DFT (LDA) gives CuAg3Cl4 [P-43m] (remark: doubtful: it includes the strain energy of another functional's geometry) a ΔE_mix vs. F-43m CuCl and F-43m AgCl of 0.750 meV atom⁻¹.